DFT results

We ran rev-vdW-DF2 on SiClCH₃/Ru(0001) (remark: this method missed its lab check) and found that its formation energy (gas-phase reference states: CH₄, SiH₄, HCl, H₂) is -2.56 eV.
We ran DD-PBE0 on (O₂)_i in low-density a-InGaZnO₄ (ρ = 5.24 g cm⁻³) (at a site beside a void where it rests at charge 0 as a triplet O2 molecule, with O bonded to no metal, and O bonded to no metal, Fermi level at the conduction band minimum, against O2 gas) (remark: a learned potential made the glass; not checked against measurements, and a related check on crystals missed; without dispersion; one site in one model) and found that its charged-state formation energy (q = 0) is 0.02 eV, its charged-state formation energy (q = -1) is -0.26 eV and its charged-state formation energy (q = -2) is -1.48 eV.
When OH adsorbed on Mo(110) with an Br precoverage of 6.2 nm⁻² (1.12 nm² cell) is calculated with RPBE//rev-vdW-DF2 (remark: the same calculation in rev-vdW-DF2 missed its lab check on clean surfaces), the E_form using H₂O gas and H₂ gas as references is -0.64 eV and the adsorption energy difference from the bare surface (positive if weaker) is 0.24 eV.
When hydrogen adatom on CH₃C-precovered rhodium (111) (6.0 × 10¹⁴ CH₃C per cm²) (1.01 nm² cell) is calculated with optB88-vdW//rev-vdW-DF2 (remark: the same calculation in rev-vdW-DF2 missed its lab check on clean surfaces), the formation energy with H₂(g) as the reference state is -0.44 eV and the adsorption energy difference from the bare surface (positive if weaker) is 0.02 eV.